With DFT-PBEsol, we obtain for AuLiO₄Sr₂ [P4/mmm, No. 123] a bulk modulus of 97 GPa.

With DFT-r2SCAN, we obtain for Ca₃N₂ [R3̄c, No. 167] a bulk modulus of 77 GPa.

With r2SCAN+D3(BJ), we obtain for ordered Ga₀.₅Al₀.₅Te [P6̄m2, No. 187] a bulk modulus of 25 GPa.

With PET-OMat-S (machine-learned potential), we obtain for MgLa4Ag2Zn [R-3m] a bulk modulus of 44 GPa.

Calculations on Ga₂MgS₂Se₂ [P1, No. 1] with DFT-HSE06 yield a bulk modulus of 39 GPa.

Calculations on La2Ru3CoPb4 [P-4m2] with DFT-HSE06 yield a bulk modulus of 95 GPa.

Calculations on Co2Ag2Cu3 [R3m] with EAM (force field) yield a bulk modulus of 129 GPa.

Calculations on pyrite-type O₂Pb with DFT-r2SCAN yield a bulk modulus of 161 GPa. Experimentally, O2Pb (rutile type, P42/mnm) has a bulk modulus of 175 GPa.

With MACE-MPA-0 (machine-learned potential), we obtain for Ti6Ga2S [Fm-3m] a bulk modulus of 115 GPa.

Calculations on Cd₂CuGaTe₄ [Pmn2₁, No. 31] with PET-OMat-S (machine-learned potential) yield a bulk modulus of 41 GPa.

With SevenNet-l3i5 (machine-learned potential), we obtain for ordered Al₀.₅Ga₀.₅N [P3̄m1, No. 164] a bulk modulus of 243 GPa.

With SevenNet-l3i5 (machine-learned potential), we obtain for RhAgCu5Al [Pmm2] a bulk modulus of 147 GPa.